compound & symmetry & system & observed & theory & remark & result \\
\hline
ordered Sr₀.₅Ca₀.₅Ag & Pmma & neutral silver vacancy (next to 2 Ag, 6 Ca and 1 Sr), 32-atom supercell & - & PBEsol & - & density of states within about 0.4 eV of the Fermi level 0.584 states/eV per atom \\
AlCoLa & P2₁/c & - & - & HSE06 & doubtful: it includes the strain energy of another functional's geometry & energy of formation -0.21 eV/atom \\
KCeSe4 & P4/nbm & (100) surface, 9.4 Å film & bulk KCeSe4 (P4/nbm): band gap = 1.59 eV & PBEsol & - & theoretical band gap 0.00 eV \\
GaBPAs & R3m & neutral boron on the arsenic site, biaxially strained by -1.2% in the (0001) plane (ordered-cell indices), supercell of 28 atoms, chemical potentials of the pure elements & - & SCAN+rVV10 & - & defect formation energy 2.86 eV \\